First-principles data

BEEF-vdW on rev-vdW-DF2 geometries gives an ordered monolayer of the carboxylic acid C19H38O2 (R-COOH → RCOO* + ½ H2, R = octadecyl) on adsorbate-free Mo(110) surface (4.09 molecules/nm², 2 per cell) (remark: not checked against measurements) a work function of the bare surface of 4.80 eV.

optB88-vdW on rev-vdW-DF2 geometries predicts that an ordered monolayer of the phosphonic acid C12H11O3P (R-PO(OH)2 → RPO3H* + ½ H2, R = biphenyl-4-yl) on adsorbate-free Cu(111) surface (3.64 molecules/nm², 1 per cell) (remark: not checked against measurements; noisy by about 0.05 eV) has a work function of the bare surface of 5.08 eV.

r²SCAN+rVV10 on rev-vdW-DF2 geometries gives an ordered monolayer of the thiol C6H6S (R-SH → RS* + ½ H2, R = phenyl) on adsorbate-free Ag(111) surface (4.63 molecules/nm², 2 per cell) (remark: not checked against measurements) a work function of the bare surface of 4.53 eV.